- Si0.5Ge0.5(100)-(2×1), with one H on each dimer atom, reaction Ru(tmm)(CO)3 → Ru(tmm)(CO)2* + CO (Ru(tmm)(CO)3 = tricarbonyl(trimethylenemethane)ruthenium), 1.22 nm² cell: rev-vdW-DF2//r²SCAN+rVV10 (remark: not checked against measurements; one random arrangement of the alloy) reaction energy from the separated reactants to the adsorbed products 0.42 eV, reaction energy to the fully separated products, referenced to the separated reactants 0.56 eV, E$_{des}$ of the gaseous product 0.14 eV